Computed values

Sr3In2SnGe (strontium indium tin germanide) (space group Imm2) (on the lattice of Sr3Al2SnGe) was studied in HSE06, where its calculated E_g equals 0.00 eV.
Within PET-OMAD-S (machine-learned potential), Ag2CdSnSe2Te2 (space group Fmm2) is found to have a Voigt–Reuss–Hill shear modulus of 12.62 GPa, an E_VRH of 34.66 GPa, a ν_H of 0.373, a polycrystalline P-wave velocity of 3.235 km s⁻¹, an aggregate shear-wave velocity V_S of 1.455 km s⁻¹ and a θ_D from elastic constants of 157.4 K.